We ran DFT (r2SCAN) on sodium tetrathiostannate (space group P-42_1c, tetragonal) (for T = 300 K) and found that its a-axis lattice thermal conductivity of a single 100 nm grain is 0.90 W/(m·K), its single-grain lattice thermal conductivity κ_l (b axis, 100 nm grain) is 0.90 W/(m·K) and its κ_L ∥ c (within one 100 nm grain) is 0.99 W/(m·K). We ran r2SCAN+U on SrW2O6 (space group C2/m, monoclinic) and found that its constant-volume specific heat capacity at 298 K is 0.309 J/g·K.